Simulation summary

| Crystal | System | Functional | Remark | Result |
|---|---|---|---|---|
| a-InGaZnO4 (cooling rate 270 K/ps) | In atom (bonded to 6 O; to 5 O without the defect; 3.29 Å from the defect) at interstitial H (charge -1; as H on metal; nearest metals In at 1.8 Å, Zn at 2.0 Å, Zn at 2.5 Å, Ga at 3.2 Å and Zn at 3.2 Å) | DFT (r2SCAN) | such values missed their lab check, which had only other elements; a learned potential made the glass; usually not the lowest form at this charge; includes a lasting rearrangement of the glass; the sign means little, as η is near 1 | C_Q(¹¹⁵In) 201 MHz; η_Q 0.91 |
| In2O3 (amorphous) | In atom (bonded to 6 O at 2.09 to 2.35 Å) (the lower in coupling of 2 such), defect-free, quenched sample 1 | r2SCAN with semicore states | such values missed their lab check, which had only other elements; a learned potential made the glass | C_Q(¹¹⁵In) -170 MHz |